| crystal | system | functional | remark | neutral SiBr removal energy at frozen geometry [eV] |
|---|---|---|---|---|
| H-passivated Si(111) (one H per top-layer Si) after substitution of Br for H at 5.2 nm⁻² | recoil ejection of SiBr from the surface, whole SiBr group kicked along the outward surface normal, 3 Si–Si bonds to the surface, group's Si atom 2.23 Å below the topmost atom, 1.15 nm² cell, 0 K | HSE06 on r²SCAN geometries | the same calculation in r2SCAN missed its lab check on differences between elements' cohesive energies | 6.23 |